[SevenNet-l3i5 (machine-learned potential)] CoSi (cobalt monosilicide) [#194]: total energy with respect to the P213 structure = 690.0 meV/atom